First-principles data

Mo(C$_{6}$H$_{6}$)(CO)$_{3}$* → Mo(C$_{6}$H$_{6}$)(CO)$_{2}$* + CO* on Mo(110); RPBE//rev-vdW-DF2 (remark: it probably has a faster way to split); energy barrier for the surface reaction from the adsorbed initial state 0.55 eV; E$_{a}$,app (from the gas-phase reactant) -2.12 eV
β-Si3N4(0001) with 6.0 F and 6.0 NH per nm², surface N atom (bonded to 2 Si, and to F of the adsorbate; 2.8 Å below the adsorbate-free surface's top heavy atom) beside reacted F2 (split into F (on N) and F (on Si)), coverage 0.67 per nm²; r2SCAN ΔSCF on r2SCAN+rVV10 geometries (remark: its lab check passed, but had no case like this; other products may be lower); N 1s core-level shift excluding final-state screening, relative to the same line of the substrate 2.24 eV
bare W(110) compared with AlN(0001) terminated on its top Al atoms by NH$_{2}$ (three sites in four) and NH$_{3}$ (one site in four), initial uptake of tetrakis(dimethylamido)hafnium after the inhibitor aniline (100 Pa; a layer with a one-molecule gap in each cell wherever it stays), precursor at 10 Pa; transition-state theory on rev-vdW-DF2//r2SCAN+rVV10 (no better than guessing on published processes) (remark: this method missed its lab check on sticking probabilities; first steps on ideal surfaces, not a film's selectivity; this approach missed its lab check on selectivity; uptake on W(110) may be too high); decadic logarithm of the uptake rate ratio r(W(110))/r(AlN) at 150 °C 11.4; decadic logarithm of the uptake rate ratio r(W(110))/r(AlN) at 250 °C 10.8; decadic logarithm of the uptake rate ratio r(W(110))/r(AlN) at 350 °C 10.4
surface reaction RuO$_{4}$_ads → RuO$_{3}$_ads + O_ads on Ru(0001) with 7.9 × 10¹⁴ cm⁻² of preadsorbed CO, 1.02 nm² cell; harmonic transition-state theory on RPBE//rev-vdW-DF2; 300 °C reverse rate constant per site at unit coverages, log10(k/s⁻¹) 6.2; base-10 logarithm of the reaction probability per incident gas molecule at 300 °C, if not blocked by the layer -1.5